DFT results

At the revTPSS level, a neutral germanium-on-antimony antisite defect (Ge_Sb) in GeSb2Te4 (GST-124) in No. 166 (28-atom cell, chemical potentials of the pure elements) (remark: doubtful: it includes the strain energy of another functional's geometry) shows a formation enthalpy of -0.1 eV. According to r²SCAN, the (010) surface of Si2CGe in Cm (8.3 Å film) has an electron affinity (EA) of 4.4 eV. According to HSE06, Cd2Pb4SSe4Te in No. 5 has a cell volume per atom of 28 Å3/atom. At the HSE06 level, the O8Sc2V3(100) surface in No. 12 (14.9 Å thin film) shows an electron affinity (EA) of 1.0 eV. At the r²SCAN level, a substitutional germanium impurity at the phosphorus site (Ge_P) (8-fold site) in Cd2P4Sr3 in No. 12 (1 in every 16 substituted) shows a substitution energy of 1.1 eV. According to MACE-MPA-0 (machine-learned potential), Ba3O2 in No. 109 (remark: without LO-TO splitting) has a top zone-centre optical mode of 318 cm-1. According to PBEsol, the (010) surface of Ca3Mg2Ga4 in C2/m (9.0 Å film) has a work function of 3.5 eV. According to PBEsol, L12 Pd3V has an E_form of -0.2 eV per atom.